monoclinic Ca6S5Te (space group C2/m, #12) was studied in DFT (PBEsol), where its transverse speed of sound in a polycrystal equals 3.498 km/s and its elastic Debye temperature equals 401.1 K. tetragonal Sc6CoIr3Sn2 (space group I4mm, #107) was studied in SevenNet-0 (machine-learned potential), where its transverse speed of sound in a polycrystal equals 1.766 km/s and its elastic Debye temperature equals 223.4 K. Within PET-OMat-S (machine-learned potential), orthorhombic Ti3TaNb2Mn3Ru3 (space group Cmm2, #35) is found to have a transverse speed of sound in a polycrystal of 3.179 km/s and an elastic Debye temperature of 432.7 K. RbK3In4Pb2Sn2 (space group I4mm) was studied in MACE-MPA-0 (machine-learned potential), where its transverse speed of sound in a polycrystal equals 1.271 km/s and its elastic Debye temperature equals 127.1 K. Within HSE06 hybrid DFT, orthorhombic RbCsNa2SeS (space group Imm2, #44) is found to have a transverse speed of sound in a polycrystal of 1.768 km/s and an elastic Debye temperature of 186.7 K. Within DFT (PBEsol), Ru4As6BiP (space group Cm) is found to have a transverse speed of sound in a polycrystal of 3.442 km/s and an elastic Debye temperature of 441.1 K. monoclinic scandium orthotantalate (space group P21/c, #14) was studied in DFT (PBEsol), where its transverse speed of sound in a polycrystal equals 3.855 km/s and its elastic Debye temperature equals 562.0 K. Within r2SCAN meta-GGA, tetragonal Mn2VAl3 (space group P4/mmm, #123) is found to have a transverse speed of sound in a polycrystal of 4.331 km/s and an elastic Debye temperature of 596.7 K. orthorhombic gallium orthotantalate (space group Cmmm, #65) was studied in SG4, where its transverse speed of sound in a polycrystal equals 3.543 km/s and its elastic Debye temperature equals 530.1 K. Within DFT (PBEsol), Cd5SSe3Te (space group Imm2) is found to have a transverse speed of sound in a polycrystal of 1.656 km/s and an elastic Debye temperature of 181.7 K. cubic Ca7MgSi4 (space group P-43m, #215) was studied in PET-OMAD-S (machine-learned potential), where its transverse speed of sound in a polycrystal equals 3.432 km/s and its elastic Debye temperature equals 371.0 K. Within DFT (PBEsol), triclinic H4MgCdO4 (space group P1, #1) is found to have a transverse speed of sound in a polycrystal of 2.617 km/s and an elastic Debye temperature of 424.4 K. monoclinic Ba2Ga4Te5Se3 (space group Pm, #6) was studied in PET-OMat-S (machine-learned potential), where its transverse speed of sound in a polycrystal equals 1.546 km/s and its elastic Debye temperature equals 157.1 K. Within DFT (PBEsol), orthorhombic K3NaCl4 (space group Cmmm, #65) is found to have a transverse speed of sound in a polycrystal of 2.273 km/s and an elastic Debye temperature of 247.0 K. Zr6Zn4InSn (space group I4/mmm) was studied in PET-OMAD-S (machine-learned potential), where its transverse speed of sound in a polycrystal equals 2.440 km/s and its elastic Debye temperature equals 304.8 K. monoclinic MgPb2SnTeS3 (space group Pm, #6) was studied in DFT (PBEsol), where its transverse speed of sound in a polycrystal equals 1.855 km/s and its elastic Debye temperature equals 209.4 K.